Computed values

tetragonal Pt₂TiMgSb₂ in I-42d by r²SCAN → mean atomic volume 20.3 Å³ per atom
cubic GaInScY in F-43m by r²SCAN → mean atomic volume 22.6 Å³ per atom
monoclinic PuKBr₅ in C2/c by r²SCAN+U → mean atomic volume 39.5 Å³ per atom
TlAcSeS in R3m by r²SCAN+rVV10 → mean atomic volume 32.3 Å³ per atom
tetragonal Pt₇Ge₂Sb in I4/mmm by r²SCAN → mean atomic volume 16.6 Å³ per atom
triclinic In₂ScF₆ in P-1 by r²SCAN → mean atomic volume 15.6 Å³ per atom
orthorhombic SnZnCd₂F₈ in Cmmm by r²SCAN → mean atomic volume 15.0 Å³ per atom
triclinic V₃Ti₃Mn₂Li₄O₁₆ in P1 by r²SCAN+U → mean atomic volume 10.5 Å³ per atom